DFT results

## gray As [R-3m], sheet, 2 layers
r2SCAN+D4 results
electron affinity: 4.06 eV

## (100) tetragonal CaPtGeSi2 surface [#107], 8.5 Å film
r2SCAN meta-GGA results
remark: doubtful
density of states within about 0.2 eV of the Fermi level: 0.319 states/eV per atom

## (10-10) hexagonal Zr3NiCu2Al3 surface [#189], 22.5 Å film
HSE06 hybrid DFT results
remark: doubtful: it includes the strain energy of another functional's geometry
surface energy: 2.11 J/m²

## trigonal HfTi2C2N [#156], neutral antisite N on the C sublattice (N_C) (next to 6 Ti), 54-atom cell
rev-vdW-DF2 results
density of states within about 0.4 eV of the Fermi level: 0.236 states/eV per atom